First-principles data

HSE06 run on alpha-aluminum(III) oxide (space group R-3c), Ga_Al center, charge -1, spin 1/2, about C3 symmetry, nucleus: Al with 6 O at 1.85 to 1.99 Å, 4.92 Å from the atom with the most spin, mean of 3 alike (remark: this charge is never the stable one; the isotropic part lacks core polarization) finished: isotropic ²⁷Al hyperfine coupling a = 5.44 MHz, axial ²⁷Al hyperfine coupling b (A∥ = a + 2b) = 0.19 MHz
DD-PBE0 on HSE06 geometries run on wurtzite AlN (space group P63mc), C on N's site, charge 0, spin 1/2, about Cs symmetry, nucleus: Al with 4 N at 1.89 to 1.92 Å, 4.79 Å from the atom with the most spin (remark: the isotropic part lacks core polarization) finished: isotropic ²⁷Al hyperfine coupling a = 5.59 MHz, axial ²⁷Al hyperfine coupling b (A∥ = a + 2b) = 1.46 MHz